Computed values

[GGA-PBE] Hf3Zr2N5 [R-3m]: near-Fermi-level density of states (DOS, window half-width ≈ 0.4 eV) = 0.320 states/eV per atom
[GGA-PBEsol] Ga5P2As3 [R3m], (11-20) surface, 3.9 Å film: EA = 3.75 eV
[GGA-PBEsol] (010) ordered AlAs0.5Sb0.5 surface [Cm, monoclinic], 13.2 Å film: average nearest-neighbor distance = 2.624 angstrom, slab thickness between the outermost nuclei = 11.14 angstrom, minimum nearest-neighbour distance = 2.545 angstrom
[GGA-PBEsol] ordered In1.5Ga0.5O3 [R3, rhombohedral], point defect Pb(Ga), 1 in 4 (remark: doubtful): net magnetic moment of the simulation cell (spin only) = 0.218 μB, maximum local spin moment = 0.024 μB
[MACE-MPA-0 (machine-learned potential)] CaSb2 [Cmcm]: E_form = -0.62 eV per atom
[PET-OMat-S (machine-learned potential)] Ag3PtAu2 [C2, monoclinic]: mean atomic volume = 17.3 Å3/atom
[GGA-PBE] ordered Sn0.125Ge0.875 [I-42m, tetragonal], point defect Mn(Sn), 1 in 4: lattice parameter a = 5.875 angstrom, unit-cell parameter c = 11.57 angstrom, average distance from the impurity site to the 4 nearest atoms = 2.463 angstrom, atomic volume change ΔΩ/Ω_0 = -1.615 %
[GGA-PBE] SnPb3Se4, 2D sheet: computed electronic band gap = 1.03 eV
[GGA-PBEsol] Ba2CaOsO6 [Fm-3m, cubic] (remark: doubtful): near-Fermi-level density of states (DOS, window half-width ≈ 0.4 eV) = 0.535 states/eV per atom
[r²SCAN] ordered Li3Sb0.5As0.5 [R-3m, rhombohedral], point defect V(Li)^{0} (next to 1 As, 4 Li and 3 Sb), 32-atom cell (remark: doubtful): computed max. energy gap near E_F = 1.282 eV
[PET-OMat-S (machine-learned potential)] ordered Sc0.75Al0.25N [R-3m, rhombohedral], point defect V(Sc)^{0} (site 1 of 2), 32-atom cell, from the pure elements: E_f = 8.95 eV
[LDA] WVSe4 [P-6m2], neutral V-on-W antisite, 24-atom cell, from the pure elements (remark: doubtful: it includes the strain energy of another functional's geometry): E_f = -0.44 eV
[PET-MAD-S 1.6 (machine-learned potential)] ZrCuSiP [P4/nmm]: mean atomic volume = 15.2 Å3/atom
[GGA-PBEsol] (110) BaFe2S3 surface [Cmcm, orthorhombic], 19.8 Å film (remark: doubtful): workfunction = 3.39 eV
[GGA-PBEsol] Lu4NiCd [F-43m, cubic], point defect V(Lu)^{0} (next to 2 Ni), 24-atom cell, from the pure elements: E_f = 2.67 eV
[r²SCAN+D3(BJ)] Ge2CO2 [I-4m2, tetragonal], 2D sheet, 5 layers: EA = 5.72 eV